Simulation summary

With r²SCAN, we obtain for Hf3Ni4Bi2Sb2 in I-42m a one-dimensional rms displacement of Hf atoms at 0 K of 0.029 Å, a one-dimensional rms displacement of Ni atoms at 0 K of 0.040 Å, a one-dimensional rms displacement of Bi atoms at 0 K of 0.030 Å and a one-dimensional rms displacement of Sb atoms at 0 K of 0.033 Å.
Calculations on O-form O5P2 with r²SCAN yield a one-dimensional rms displacement of P atoms at 0 K of 0.043 Å and a one-dimensional rms displacement of O atoms at 0 K of 0.062 Å.
With r²SCAN+U, we obtain for triclinic InO5PV in #2 a one-dimensional rms displacement of In atoms at 0 K of 0.036 Å, a one-dimensional rms displacement of V atoms at 0 K of 0.037 Å, a one-dimensional rms displacement of P atoms at 0 K of 0.038 Å and a one-dimensional rms displacement of O atoms at 0 K of 0.055 Å.
With r²SCAN, we obtain for hexagonal K2O3Pb in #193 a one-dimensional rms displacement of K atoms at 0 K of 0.056 Å, a one-dimensional rms displacement of Pb atoms at 0 K of 0.030 Å and a one-dimensional rms displacement of O atoms at 0 K of 0.060 Å.
Calculations on rhombohedral Ge2SeTe in #160 with r²SCAN+rVV10 yield a one-dimensional rms displacement of Ge atoms at 0 K of 0.049 Å, a one-dimensional rms displacement of Te atoms at 0 K of 0.042 Å and a one-dimensional rms displacement of Se atoms at 0 K of 0.049 Å.
With r²SCAN, we obtain for tetragonal CaGe3 in #139 a one-dimensional rms displacement of Ca atoms at 0 K of 0.055 Å and a one-dimensional rms displacement of Ge atoms at 0 K of 0.048 Å.
With r²SCAN, we obtain for orthorhombic AlCa3P3 in #64 a one-dimensional rms displacement of Ca atoms at 0 K of 0.054 Å, a one-dimensional rms displacement of Al atoms at 0 K of 0.051 Å and a one-dimensional rms displacement of P atoms at 0 K of 0.054 Å.
With r²SCAN, we obtain for tetragonal Bi2BrO4Sm in #123 a one-dimensional rms displacement of Sm atoms at 0 K of 0.032 Å, a one-dimensional rms displacement of Bi atoms at 0 K of 0.030 Å, a one-dimensional rms displacement of O atoms at 0 K of 0.056 Å and a one-dimensional rms displacement of Br atoms at 0 K of 0.052 Å.
With r²SCAN, we obtain for rhombohedral Lu6O12Ru in #148 a one-dimensional rms displacement of Lu atoms at 0 K of 0.030 Å, a one-dimensional rms displacement of Ru atoms at 0 K of 0.030 Å and a one-dimensional rms displacement of O atoms at 0 K of 0.055 Å.
Calculations on AgMnPdO4 in Imma with r²SCAN+U yield a one-dimensional rms displacement of Ag atoms at 0 K of 0.043 Å, a one-dimensional rms displacement of Mn atoms at 0 K of 0.040 Å, a one-dimensional rms displacement of Pd atoms at 0 K of 0.031 Å and a one-dimensional rms displacement of O atoms at 0 K of 0.054 Å.
Calculations on hexagonal GaRuU in #189 with r²SCAN yield a one-dimensional rms displacement of U atoms at 0 K of 0.031 Å, a one-dimensional rms displacement of Ru atoms at 0 K of 0.043 Å and a one-dimensional rms displacement of Ga atoms at 0 K of 0.041 Å.
With r²SCAN, we obtain for monoclinic MnNa2S4Ti in #10 a one-dimensional rms displacement of Na atoms at 0 K of 0.069 Å, a one-dimensional rms displacement of Mn atoms at 0 K of 0.050 Å, a one-dimensional rms displacement of Ti atoms at 0 K of 0.051 Å and a one-dimensional rms displacement of S atoms at 0 K of 0.052 Å.
Calculations on tetragonal BiOSbSr4 in #107 with r²SCAN+rVV10 yield a one-dimensional rms displacement of Sr atoms at 0 K of 0.045 Å, a one-dimensional rms displacement of Bi atoms at 0 K of 0.036 Å, a one-dimensional rms displacement of Sb atoms at 0 K of 0.040 Å and a one-dimensional rms displacement of O atoms at 0 K of 0.066 Å.
With r²SCAN, we obtain for pyrite-type IrO2 a one-dimensional rms displacement of Ir atoms at 0 K of 0.022 Å and a one-dimensional rms displacement of O atoms at 0 K of 0.047 Å.
With r²SCAN, we obtain for tetragonal BaF6Sr2 in #139 a one-dimensional rms displacement of Ba atoms at 0 K of 0.036 Å, a one-dimensional rms displacement of Sr atoms at 0 K of 0.040 Å and a one-dimensional rms displacement of F atoms at 0 K of 0.064 Å.
Calculations on orthorhombic CoF6NaRb2 in #71 with r²SCAN+U yield a one-dimensional rms displacement of Rb atoms at 0 K of 0.049 Å, a one-dimensional rms displacement of Na atoms at 0 K of 0.061 Å, a one-dimensional rms displacement of Co atoms at 0 K of 0.040 Å and a one-dimensional rms displacement of F atoms at 0 K of 0.069 Å.
Calculations on monoclinic In2MnNiO6 in #14 with r²SCAN+U yield a one-dimensional rms displacement of Ni atoms at 0 K of 0.037 Å, a one-dimensional rms displacement of Mn atoms at 0 K of 0.034 Å, a one-dimensional rms displacement of In atoms at 0 K of 0.034 Å and a one-dimensional rms displacement of O atoms at 0 K of 0.054 Å.
With r²SCAN, we obtain for trigonal BaCu2GeS4 in #152 a one-dimensional rms displacement of Ba atoms at 0 K of 0.039 Å, a one-dimensional rms displacement of Cu atoms at 0 K of 0.054 Å, a one-dimensional rms displacement of Ge atoms at 0 K of 0.040 Å and a one-dimensional rms displacement of S atoms at 0 K of 0.051 Å.
Calculations on orthorhombic AgF6Sr2 in #64 with r²SCAN yield a one-dimensional rms displacement of Ag atoms at 0 K of 0.040 Å, a one-dimensional rms displacement of Sr atoms at 0 K of 0.040 Å and a one-dimensional rms displacement of F atoms at 0 K of 0.067 Å.
With r²SCAN, we obtain for triclinic STa6 in #2 a one-dimensional rms displacement of Ta atoms at 0 K of 0.028 Å and a one-dimensional rms displacement of S atoms at 0 K of 0.044 Å.
Calculations on monoclinic Al3N4Y in #8 with r²SCAN yield a one-dimensional rms displacement of Y atoms at 0 K of 0.035 Å, a one-dimensional rms displacement of Al atoms at 0 K of 0.044 Å and a one-dimensional rms displacement of N atoms at 0 K of 0.051 Å.
Calculations on hexagonal CuSnTi in #186 with r²SCAN yield a one-dimensional rms displacement of Ti atoms at 0 K of 0.045 Å, a one-dimensional rms displacement of Cu atoms at 0 K of 0.047 Å and a one-dimensional rms displacement of Sn atoms at 0 K of 0.036 Å.
Calculations on rutile-type F2Pd in #136 with r²SCAN yield a one-dimensional rms displacement of Pd atoms at 0 K of 0.036 Å and a one-dimensional rms displacement of F atoms at 0 K of 0.066 Å.
With r²SCAN, we obtain for LaTaO4 in C2/c a one-dimensional rms displacement of La atoms at 0 K of 0.032 Å, a one-dimensional rms displacement of Ta atoms at 0 K of 0.028 Å and a one-dimensional rms displacement of O atoms at 0 K of 0.057 Å.
With r²SCAN, we obtain for clinohedrite (CaZnSiO4·H2O) a one-dimensional rms displacement of Ca atoms at 0 K of 0.047 Å, a one-dimensional rms displacement of Zn atoms at 0 K of 0.043 Å, a one-dimensional rms displacement of H atoms at 0 K of 0.127 Å, a one-dimensional rms displacement of Si atoms at 0 K of 0.042 Å and a one-dimensional rms displacement of O atoms at 0 K of 0.059 Å.
Calculations on orthorhombic Cl2O2U in #62 with r²SCAN yield a one-dimensional rms displacement of U atoms at 0 K of 0.032 Å, a one-dimensional rms displacement of O atoms at 0 K of 0.069 Å and a one-dimensional rms displacement of Cl atoms at 0 K of 0.062 Å.
With r²SCAN, we obtain for tetragonal AgAlO4Si in #82 a one-dimensional rms displacement of Ag atoms at 0 K of 0.048 Å, a one-dimensional rms displacement of Al atoms at 0 K of 0.045 Å, a one-dimensional rms displacement of Si atoms at 0 K of 0.043 Å and a one-dimensional rms displacement of O atoms at 0 K of 0.059 Å.
Calculations on rhombohedral CuNO3 in #167 with r²SCAN yield a one-dimensional rms displacement of Cu atoms at 0 K of 0.052 Å, a one-dimensional rms displacement of N atoms at 0 K of 0.056 Å and a one-dimensional rms displacement of O atoms at 0 K of 0.066 Å.
Calculations on triclinic BiO4Zr in #2 with r²SCAN yield a one-dimensional rms displacement of Bi atoms at 0 K of 0.030 Å, a one-dimensional rms displacement of Zr atoms at 0 K of 0.034 Å and a one-dimensional rms displacement of O atoms at 0 K of 0.058 Å.
With r²SCAN+rVV10, we obtain for tetragonal Ba4Ga4Se12Sn in #114 a one-dimensional rms displacement of Ba atoms at 0 K of 0.043 Å, a one-dimensional rms displacement of Ga atoms at 0 K of 0.044 Å, a one-dimensional rms displacement of Sn atoms at 0 K of 0.040 Å and a one-dimensional rms displacement of Se atoms at 0 K of 0.046 Å.
With r²SCAN+U, we obtain for Ba2Ni(BO3)2 in C2/m a one-dimensional rms displacement of Ba atoms at 0 K of 0.037 Å, a one-dimensional rms displacement of Ni atoms at 0 K of 0.042 Å, a one-dimensional rms displacement of B atoms at 0 K of 0.053 Å and a one-dimensional rms displacement of O atoms at 0 K of 0.060 Å.
Calculations on rhombohedral BO2Rb in #167 with r²SCAN yield a one-dimensional rms displacement of Rb atoms at 0 K of 0.052 Å, a one-dimensional rms displacement of B atoms at 0 K of 0.060 Å and a one-dimensional rms displacement of O atoms at 0 K of 0.069 Å.